DFT results

At the r²SCAN level, rhombohedral Pd<sub>8</sub>ON<sub>15</sub> [No. 148] (near configuration) shows a minimum distance between the two oxygen atoms of 1.429 angstrom.